Compound; Symmetry; Case; Theory; Remark; Result
Fe₂Pt₃Pd₃ intermetallic; P4mm; -1.5% isotropic strain within the (001) plane; PET-OMat-S (machine-learned potential); -; volume 14.6 Å³/atom
TiCoAl2; P4/mmm; -; GGA-PBE; -; "density of states within about 0.2 eV of the Fermi level 0.872 states/eV per atom; mean Fermi velocity 3.042 10⁵ m/s"
TaPBr; P3̄m1; -; LDA; -; formation energy -0.65 eV/atom
ordered SrHf₀.₅Zr₀.₅O₃; Fm3̄m; -; GGA-PBEsol; -; calculated band gap 3.46 eV
Ba2TiMnO6; P4/mmm; on the lattice of Sr2TiMnO6; GGA-PBEsol; -; largest spin moment on one atom 2.552 μB
GaAl₄B₇N₁₂; P3m1; -; revPBE; doubtful: it includes the strain energy of another functional's geometry; formation energy -0.64 eV/atom
AgRu₃ intermetallic; Pm3̄m; -; r²SCAN; doubtful; formation energy 0.57 eV/atom
calcium iron hydride (Ca₂FeH₆); Fm3̄m; at the lattice parameters of Ca₂OsH₆; GW (G0W0 from PBE); -; calculated band gap 2.56 eV